DFT results

| Formula | Functional | Result |
|---|---|---|
| Pt on P on 3-plane AlP on Si(110) | PBEsol | decimal logarithm of the density of states at the middle of the band gap 13.29 per eV and cm²; work of separation W_sep 1.93 J/m2 |
| Ag/BeTe(3 ML)/GaP(110) | PBEsol | decimal logarithm of the density of states at the middle of the band gap 13.01 per eV and cm²; work of separation W_sep 1.04 J/m2 |
| junction between lanthanum and the (110) face of GaP | PBEsol | decimal logarithm of the density of states at the middle of the band gap 14.35 per eV and cm²; work of separation W_sep 3.19 J/m2 |
| Ti/AlP(3 ML)/GaP(110) | PBEsol | decimal logarithm of the density of states at the middle of the band gap 13.14 per eV and cm²; work of separation W_sep 2.29 J/m2 |
| Ca on 3-plane MgS on GaAs(110) | PBEsol | decimal logarithm of the density of states at the middle of the band gap 12.56 per eV and cm²; work of separation W_sep 1.32 J/m2 |
| Rh/ZnSe(2 ML)/GaP(110) | PBEsol | decimal logarithm of the density of states at the middle of the band gap 13.23 per eV and cm²; work of separation W_sep 0.862 J/m2 |
| Ca–Si–GaP(110) junction with 1 atomic planes of Si | PBEsol | decimal logarithm of the density of states at the middle of the band gap 13.73 per eV and cm²; work of separation W_sep 2.58 J/m2 |
| Ag on 3-plane ZnS on GaAs(110) | PBEsol | decimal logarithm of the density of states at the middle of the band gap 13.35 per eV and cm²; work of separation W_sep 1.27 J/m2 |
| Pt on 2-plane ZnS on GaP(110) | PBEsol | decimal logarithm of the density of states at the middle of the band gap 13.34 per eV and cm²; work of separation W_sep 1.17 J/m2 |
| Pt on 2-plane AlP on GaP(110) | PBEsol | decimal logarithm of the density of states at the middle of the band gap 13.67 per eV and cm²; work of separation W_sep 2.06 J/m2; Schottky barrier pinning factor (S) 0.14 |
| Pt–Si–GaP(110) junction with 2 atomic planes of Si | PBEsol | decimal logarithm of the density of states at the middle of the band gap 13.92 per eV and cm²; work of separation W_sep 2.56 J/m2 |
| Al on 3-plane GaP on Si(110) | PBEsol | decimal logarithm of the density of states at the middle of the band gap 13.27 per eV and cm²; work of separation W_sep 2.06 J/m2 |